Formula  Case  Functional  Remark  log10 of the reaction probability at 400 °C
bare TiN(100) surface  reaction [C2H5O]* + MoO2Cl2 → Cl* + [C2H5O]MoO2Cl at a full inhibitor layer of ethanol (bound by EtOH → C2H5O* + ½ H2; 6.7 per nm²), less one molecule per cell,, supercell area 1.78 nm², p_gas = 10 Pa  transition-state theory on optB88-vdW//r2SCAN+rVV10  not checked against measurements; no saddle was found; the products lie above the transition state; with estimated vibrations  -0.5